Computed values

Within r2SCANh, Be5CN2 (I-4m2, tetragonal) is found to have a V/N of 6.8 A^3/atom.